Simulation summary

Q: What does r2SCAN+rVV10 give for a neutral Ta vacancy (next to 8 W) in Ta4W3Ru (Pmmm) (32-atom cell, from the pure elements)?
A: The E_f is 5.70 eV.

Task: estimate the SevenNet-l3i5 (machine-learned potential) result for a neutral vacant In site in InIr₂Mg (P4/mmm) (32-atom supercell, elemental reference states).
Answer: E_f 3.49 eV

Task: estimate the PBEsol result for a neutral Cd interstitial in Cd5S2Se3 (I-4m2) (30-atom cell, from the pure elements).
Answer: E_f 2.04 eV

Task: estimate the PBEsol result for a neutral vacant C site (5-fold site) in Al₃DyC₃ (P6₃/mmc) (42-atom supercell, elemental reference states).
Answer: E_f 1.92 eV

Q: What does PBEsol give for a neutral vacant Hf site (11-fold site) in Hf₆SiBi₂ (P31m) (27-atom supercell, elemental reference states)?
A: The E_f is 1.51 eV.

Q: What does r2SCAN+SOC give for a neutral C self-interstitial in TiHf₄CN₄ (I4/m) (30-atom supercell, elemental reference states) (remark: doubtful: it includes the strain energy of another functional's geometry)?
A: The E_f is 3.90 eV.

Q: What does r2SCAN give for a neutral vacant In site (13-fold site) in In₃WTi₄ (P4/mmm) (32-atom supercell, elemental reference states)?
A: The E_f is 1.91 eV.

Q: What does r2SCAN give for a neutral vacant Ni site (12-fold site) in Ni₆HfSi₄ (P-6m2) (33-atom supercell, elemental reference states)?
A: The E_f is 1.50 eV.